First-principles data

When a t-HfO2 (101) slab in vacuum (P42/nmc, 5 cation layers) (indexed on a 3.6 × 3.6 × 5.2 Å cell, with 5 H2O taken up on each face per 45 Å² cell) is calculated with r²SCAN+rVV10 (remark: not checked against measurements; it may have no barrier to the lower form; some molecules are loosely bound and turn easily; sensitive to the arrangement of H; only metastable; the k-mesh can miss a band edge), the bulk-referenced electron affinity (average of the two surfaces) is 1.91 eV. When a free-standing (111) film of 5 cation layers cut from monoclinic (P21/c) Hf0.5Zr0.5O2 (Hf and Zr in alternate planes, with 1 H2O taken up on each face per 49 Å² cell) is calculated with one-shot HSE06 on r²SCAN+rVV10 orbitals and geometries (remark: not checked against measurements; sensitive to the arrangement of H; the k-mesh can miss a band edge), the E_vac − E_CBM(bulk) at the surface with the higher vacuum level is 2.39 eV and the bulk-based EA of the surface with the lower E_vac is 2.36 eV.